Simulation summary

Compound	Space group	Case	Functional	Remark	Maximum site-projected spin moment [μ_B]
VNbO4	P-421m	(100) surface, 4.7 Å film	vdW-DF	-	1.774
tetragonal strontium iridium tin nitride (Sr5IrSnN2)	P4/mmm, tetragonal	-	HSE12s	not the ground state	1.132
MgSnF6	R-3	Bi substituting for Sn, 1 in 4	r²SCAN	doubtful: differences from other cells or methods may come from unequal k-meshes, smearings or other settings	0.197
monoclinic Si	C2/m, monoclinic	point defect V_Si[0] (site 2 of 3), 54-atom supercell	DD-r²SCANH	-	0.232
trigonal tin nickel fluoride (Sn2NiF6)	P-3, trigonal	isolated sheet, 1L	r²SCAN+rVV10	-	1.751
trigonal barium tantalum rhodium oxide (BaTaRhO6)	P312, trigonal	(11-20) facet, 7.9 Å thick film	HISS	-	0.417
rhombohedral silver copper fluoride (AgCuF6)	R-3, rhombohedral	(11-20) facet, 10.5 Å thick film	GGA-PBEsol	doubtful	0.200
Sr4MoAlO8	Cmmm	neutral O vacancy (next to 1 Al), 28-atom cell	BEEF-vdW	doubtful: differences from other cells or methods may come from unequal k-meshes, smearings or other settings	1.503